Calculations on Ga5P3NAs (#8) with PBE+D3(BJ) (remark: doubtful: it includes the strain energy of another functional's geometry) yield a mixing energy relative to Ga5P4As and Ga5N4As in the Cm structure of 54.98 meV per atom.